C9H15NO in P21
functional: r2SCAN+rVV10
absolute value of the nuclear quadrupole coupling constant of nitrogen: 3.38 MHz
highest nuclear quadrupole resonance frequency of nitrogen: 2.77 MHz

Ca2CoFeO6 in P-1
functional: HSE06 hybrid DFT
calculated minimum direct band gap: 0.73 eV